crystal	symmetry	method	result
Cs2NbI4Cl2	I4/mmm	r2SCAN+rVV10	absolute value of eQV_zz/h at the niobium nucleus 20.7 MHz; highest-frequency Nb NQR line 3.45 MHz; iodine electric field gradient (Vzz) 29.5 ×10²¹ V/m²; ηQ(I) 0.22; absolute value of eQV_zz/h at the iodine nucleus 491 MHz; highest-frequency I NQR line 146 MHz
Ta2NbW	P4/mmm, tetragonal	DFT (r2SCAN)	absolute value of eQV_zz/h at the niobium nucleus 2.15 MHz; highest-frequency Nb NQR line 0.358 MHz; tungsten electric field gradient (Vzz) 1.32 ×10²¹ V/m²; ηQ(W) 0.00